DFT results

## Y2TiAlN4 (space group P-42m)
PET-MAD-S 1.6 (machine-learned potential) results
transverse speed of sound in a polycrystal: 3.433 km/s
elastic Debye temperature: 472.0 K

## GeSSe (space group P3m1), sheet, 1 layer
PBE+D3(BJ) results
remark: doubtful
electron affinity: 5.48 eV